DFT results

At the r2SCAN level, Al2NbHf (P4/mmm) shows an ε2 at 0.5 eV excluding the intraband (Drude) term of 40, an ε2 at 0.75 eV excluding the intraband (Drude) term of 45, an ε2 at 1 eV excluding the intraband (Drude) term of 32, an ε2 at 1.25 eV excluding the intraband (Drude) term of 26, an ε2 at 1.5 eV excluding the intraband (Drude) term of 23 and an ε2 at 2 eV excluding the intraband (Drude) term of 13.

According to r2SCAN, Y2Fe5Al5 (Pmmm) has a number of electrons in occupied 4d states per Y atom of 2.3, a DOS-weighted average of E − EF over occupied Y 4d states of -2.06 eV, a number of electrons in occupied 3d states per Fe atom of 6.8, a DOS-weighted average of E − EF over occupied Fe 3d states of -2.43 eV, a number of electrons in occupied 3p states per Al atom of 2.4 and a DOS-weighted average of E − EF over occupied Al 3p states of -3.13 eV.

At the r2SCAN level, NaCuGa2Se4 (I-4) shows an electron mass m* in the basal (ab) plane of 0.16 m_e and an effective mass of electrons along the crystallographic c axis of 0.15 m_e.

At the r2SCAN+U level, Ni3O4 (Cmmm) shows a me* of 0.88 m_e.

At the HSE06 level, Tutton salt Cs2Mn(SeO4)2·6H2O shows a calculated energy gap of 4.35 eV.

According to r2SCAN, Cu2Ni2Ca3P4 (P-3m1) has a Ca 3d projected DOS at the Fermi level (states/eV per Ca atom) of 0.18, a Ni 3d projected DOS at the Fermi level (states/eV per Ni atom) of 0.60, a Cu 3d projected DOS at the Fermi level (states/eV per Cu atom) of 0.11 and a P 3p projected DOS at the Fermi level (states/eV per P atom) of 0.32.

According to r2SCAN with spin–orbit coupling, UAg2Ca2S6 (C2/m) has a spin-orbit-induced spin splitting in the valence band of 0.00 meV, an α (VB spin splitting) of 0.00 eV Å, a conduction-band spin splitting Δc of 0.00 meV and a CB spin-splitting coefficient α of 0.00 eV Å.

At the r2SCAN level, PdYbSb (Pnma) shows a formation energy of -1.07 eV/atom.

According to r2SCAN, PdMg6Sb2 (P-62m) has a real part of the dielectric function at 633 nm of 3.3 and an imaginary dielectric function ε2(633 nm) of 19.

According to r2SCAN, Ag6MgGe (P4/mmm) has an abs(CQ) for Ge of 8.82 MHz and a highest Ge NQR frequency of 1.47 MHz.

At the r2SCAN level, Zn2Ni5V (I4/mmm) shows an elastic modulus c11 of 282 GPa, an elastic modulus c12 of 148 GPa, an elastic modulus c13 of 168 GPa, an elastic modulus c33 of 259 GPa, an elastic modulus c44 of 134 GPa and an elastic modulus c66 of 132 GPa.

According to r2SCAN, PtRhYCa (P4mm) has a Ca 3d projected DOS at the Fermi level (states/eV per Ca atom) of 0.12, an Y 4d projected DOS at the Fermi level (states/eV per Y atom) of 0.35, a Rh 4d projected DOS at the Fermi level (states/eV per Rh atom) of 0.26 and a Pt 5d projected DOS at the Fermi level (states/eV per Pt atom) of 0.11.

At the r2SCAN level, Pt2PdAgO6 (Cmmm) shows an energy width ΔE of the hyperbolic window of 0.00 eV and an average interband dielectric loss factor ε″ over the 800–2500 nm band of 3.4.

According to r2SCAN shifted to the HSE06 gap, NpCa2RbO6 (R3) has a long-wavelength limit of the optical refractive index n∞ of 1.93, an ε∞ of 3.71, a refractive index at 589 nm of 1.99, a static electronic birefringence of 0.022, a birefringence at 589 nm of 0.025 and an Abbe number Vd of 20.

At the r2SCAN level, Rh5Co3 (Cmmm) shows a N(EF) of 0.97 per eV per atom.

At the r2SCAN level, La2AlGe2 (C2/m) shows a La 5d projected DOS at the Fermi level (states/eV per La atom) of 0.41, a La 4f projected DOS at the Fermi level (states/eV per La atom) of 0.065, an Al 3p projected DOS at the Fermi level (states/eV per Al atom) of 0.13, a Ge 4s projected DOS at the Fermi level (states/eV per Ge atom) of 0.020 and a Ge 4p projected DOS at the Fermi level (states/eV per Ge atom) of 0.15.

At the r2SCAN level, WTa6 (C2/m) shows an elastic modulus c46 of 2.1 GPa.

According to r2SCAN+rVV10, CdKCs3Cl6 (R-3c) has a splitting of the top two valence bands of 0.00 eV.

At the r2SCAN+rVV10 level, KTc2Cl11 (P-1) shows a N(EF) of 0.50 per eV per atom.

According to r2SCAN+rVV10, AuMgKTe2 (Cmme) has an electron mass parallel to the b-axis of 0.39 m_e, an electron effective mass me* along the a direction of 0.55 m_e and an effective mass of electrons along the crystallographic c axis of 0.61 m_e.

According to r2SCAN+rVV10, C17H10F6N2NiOS2 (P-1) has a nearest-neighbour N–H distance of 1.02 angstrom, a nearest-neighbour H–C distance of 1.08 angstrom, a nearest-neighbour C–O distance of 1.23 angstrom, a nearest-neighbour N–C distance of 1.32 angstrom, a nearest-neighbour C–F distance of 1.34 angstrom and a first-neighbor distance r(C–C) of 1.37 angstrom.

At the r2SCAN+U level, CeBaCl5 (C2/c) shows a nearest-neighbour Ce–Cl distance of 2.84 angstrom and a nearest-neighbour Ba–Cl distance of 3.20 angstrom.

At the r2SCAN level, Mg2Ba3 (P4/mmm) shows a ρλ along the worst axis of 63.2 ×10⁻¹⁶ Ω m² and a spin polarization of the current of -11 %.

At the r2SCAN+rVV10 level, Ba3SiP3 (Cmce) shows a formation energy of -1.06 eV/atom.

According to r2SCAN, the 99Ru Mössbauer spectrum of Hf2ZrRu5B2 (P4/mbm) has a mean IS (vs. metallic Ru) of -0.17 mm/s.

According to r2SCAN+U, TlCr2SnO8 (C2/m) has a Js of 0.060 T and a Fermi-level spin polarization of 100 %.

At the HSE06 level, K2MoO6Se (P2_1/c) shows a calculated energy gap of 4.78 eV.

According to r2SCAN, Sn4Sr3Sb (I4/mcm) has an electric field gradient Vzz at Sn of 5.51 ×10²¹ V/m², a Sn quadrupolar asymmetry parameter ηQ of 0.09, an electric field gradient Vzz at Sb of 3.22 ×10²¹ V/m², a Sb quadrupolar asymmetry parameter ηQ of 0.00, an abs(CQ) for Sb of 42.3 MHz and a highest Sb NQR frequency of 12.7 MHz.

At the r2SCAN level, Rh2Sr2As (C2/c) shows a N(EF) of 0.15 per eV per atom.

At the r2SCAN level, IrZnSbO6 (P4_2nm) shows a mean atoms-in-molecules (AIM) basin volume for Zn of 8.3 Å3, a mean atoms-in-molecules (AIM) basin volume for Ir of 11.3 Å3, a mean atoms-in-molecules (AIM) basin volume for Sb of 9.4 Å3 and a mean atoms-in-molecules (AIM) basin volume for O of 11.7 Å3.

At the r2SCAN level, SnZn3Ti12 (Pmmm) shows a Ti 3d projected DOS at the Fermi level (states/eV per Ti atom) of 0.69, a Zn 3d projected DOS at the Fermi level (states/eV per Zn atom) of 0.016, a Sn 5s projected DOS at the Fermi level (states/eV per Sn atom) of 0.017 and a Sn 5p projected DOS at the Fermi level (states/eV per Sn atom) of 0.15.

At the r2SCAN level, In3Zn8La3 (Immm) shows a number of electrons in occupied 5d states per La atom of 2.7, a DOS-weighted average of E − EF over occupied La 5d states of -1.98 eV, a number of electrons in occupied 4f states per La atom of 0.2, a DOS-weighted average of E − EF over occupied La 4f states of -1.38 eV, a number of electrons in occupied 3d states per Zn atom of 10 and a DOS-weighted average of E − EF over occupied Zn 3d states of -7.34 eV.